Within GGA-PBEsol, the (001) surface of Ta4Nb in I4/m (6.6 Å film) is found to have a surface energy σ of 3.02 J/m^2.

the In₂Ni(010) surface in Fddd (4.7 Å film) was studied in DFT-LDA (remark: doubtful: it includes the strain energy of another functional's geometry), where its surface energy σ equals 1.16 J/m^2.